First-principles data

An Al_{Ga} center (9-fold site) in CaNiGa6 (P4/mmm) (1-in-24 replacement) was studied in LDA, where its DOS within ~0.4 eV of E_F equals 0.279 states/eV per atom. Within HSE06, a neutral V_{Al} center (next to 6 Al, 2 Nb and 4 Ti) in Ti3Nb3Al10 (Cmmm) (32-atom supercell) is found to have a DOS within ~0.4 eV of E_F of 0.416 states/eV per atom. Within HSE06, Ta substituting for Nb in YNb2Pd9 (P4/mmm) (1 in 8) is found to have a DOS within ~0.4 eV of E_F of 0.698 states/eV per atom. Hf3Zn3N (Fd-3m) was studied in PBEsol, where its DOS within ~0.4 eV of E_F equals 0.582 states/eV per atom.